DFT-PBEsol gives Mg3Hf3Ir3InGa2 in Imm2 (remark: doubtful) a hole effective mass (harmonic mean over directions) of 0.560 m_0.